Computed values

D019 WCo3 in P63/mmc / PBEsol / enthalpy of formation: -0.14 eV per atom
Mg2TiSiO6 in R3 / PBE / hole eff. mass (directional harmonic avg.): 1.688 m0 / G_VRH: 95.07 GPa / polycrystalline Young's modulus (Hill): 241.2 GPa / C11: 353.5 GPa / C12: 142.6 GPa
Ag3In4Sn in Pm, +1% uniaxial strain along [001] / MACE-MPA-0 (machine-learned potential) / strain energy: 0.133 meV/atom / uniaxial stress (tension positive): 0.183 GPa
MgAl in Pm-3m / PBE / density of electronic states g(E) within roughly 0.2 eV on either side of the Fermi level: 0.372 states/eV per atom / total energy with respect to the CuPt structure type: 34.75 meV/atom
cubic SrTiO3, -0.5% [001] uniaxial strain / PET-OMat-S (machine-learned potential) / lowest q = 0 optical phonon frequency ν_opt (minus sign if imaginary): -135.4 1/cm
Y3Sc2BN6 in P2/m / PBEsol / enthalpy of formation: -1.18 eV per atom
NiCu in Pm-3m / PBE / mean magnitude of the group velocity on the Fermi surface: 2.165 10⁵ m/s / largest single-site spin moment (m_max): 0.145 μB
Rb3MgNi2F9 in P63/mmc / r²SCAN / net magnetic moment μ: 0.27 μB per atom